DFT results

At the GFN1-xTB (tight binding) level, CoNi₃Si₈ (R3̄m, No. 166) (biaxially strained by -0.5% in the (0001) plane) shows a V/N of 14.5 Å^3/atom.